Calculated properties

| Crystal | Symmetry | System | Theory | Remark | Result |
|---|---|---|---|---|---|
| Br6K2Ru | C2/m, monoclinic | neutral Br monovacancy (2-fold site), relative to the pure elements, supercell of 36 atoms | DFT-r2SCAN | - | E_form 1.43 eV |
| Co2NiRu2Si10 | C2/m, monoclinic | - | rMS-RPBEl | - | density of states N(E) averaged over approximately E_F ± 0.4 eV 0.274 states/eV per atom |
| CMo2PrSi2 | P4/mmm, tetragonal | - | DFT-PBEsol | 4f levels left out | calculated VBM–CBM gap 0.00 eV |
| (100)-oriented SiTi2 surface | I4/mcm, tetragonal | thickness t = 12.2 Å | DFT-PBEsol | - | calculated VBM–CBM gap 0.00 eV |
| (110)-oriented Al5Fe3 surface | P4/mmm, tetragonal | thickness t = 8.3 Å | DFT-r2SCAN | doubtful | surface energy γ 1.70 J m-2 |
| Li4O12Ti5 | C2/c, monoclinic | Ga dopant on a Ti site (site 1 of 3), on 1 of 10 sublattice sites | DFT-PBEsol | - | net magnetic moment of the simulation cell (spin only) 1 μB; largest local spin magnetic moment μ_spin 0.520 μB |
| Ni2RhTe6 | P-31m, trigonal | - | DFT (LDA) | - | density of states N(E) averaged over approximately E_F ± 0.2 eV 0.470 states/eV per atom |
| (110)-oriented Cu2Se4SnTl2 surface | Fmm2, orthorhombic | thickness t = 12.0 Å | DFT-HSE06 | - | mean nearest-neighbour (NN) spacing 2.594 angstrom; vertical distance between the film's topmost and bottommost nuclei 11.09 angstrom; shortest interatomic contact 2.380 angstrom |